Computed values

According to DFT-PBEsol, rhombohedral Ca4N2ClI (R-3m, #166) has a long-wavelength refractive index (mean over directions) of 2.304 and a birefringence (extraordinary less ordinary index) of -0.065.
At the rev-vdW-DF2 level, La2Co4B2SiGe (Amm2) shows a density of states within about 0.4 eV of the Fermi level of 0.599 states/eV per atom.
According to hybrid DFT (HSE06), trigonal In5GaP5As (P3m1, #156) has a theoretical band gap of 0.93 eV.
According to PET-OMAD-S (machine-learned potential), rhombohedral MgTi2C (R-3m, #166) has an energy of formation of -0.54 eV per atom.
According to DFT-PBEsol, tetragonal TaHfRu6 (P4/mmm, #123) has an energy of formation of -0.17 eV per atom.
At the RPA@r2SCAN level, monoclinic ScIn2GaN4 (C2/m, #12) shows an energy of formation of -0.45 eV per atom.
At the PET-OMAD-S (machine-learned potential) level, monoclinic AlTaO4 (P2/c, #13) shows a bulk modulus of 216 GPa.
At the MACE-MPA-0 (machine-learned potential) level, hexagonal NbPdGe (P-62m, #189) shows an energy of formation of -0.47 eV per atom.
At the DFT-PBEsol level, hexagonal CoPd5 (P-62m, #189) (biaxial ε∥ = +0.75%, (10-10) plane) shows a lowest optical phonon at the zone centre (negative if imaginary) of 100.2 cm⁻¹.
According to r2SCAN+D3(BJ)-ATM, tetragonal LaScMo10 (I4/mmm, #139) has a theoretical band gap of 0.00 eV.
At the MACE-MPA-0 (machine-learned potential) level, orthorhombic Ag2In (Pmmn, #59) shows a volume of 19.7 Å³ per atom.
At the DFT (r2SCAN) level, trigonal Ca2MgAl6C6 (P-31m, #162) shows a volume of 12.5 Å³ per atom.